Calculated properties

crystal  system  method  remark  internuclear separation at closest approach for E = 10 eV [Å]  internuclear separation at closest approach for E = 30 eV [Å]
isolated Mo⁰–In⁰ atom pair  lowest electronic state found, head-on collision, by centre-of-mass energy  scalar-relativistic MP2  not checked against measurements; less sure, as one determinant describes the pair poorly  1.777  1.506